DFT results

| Crystal | Space group | Functional | Result |
|---|---|---|---|
| PtTh2N2 | P-3m1 | r2SCAN meta-GGA | elastic shear modulus 50 GPa; tensile modulus 133 GPa |
| BiPdCa | Pnma | r2SCAN meta-GGA | V/N 24 A^3/atom |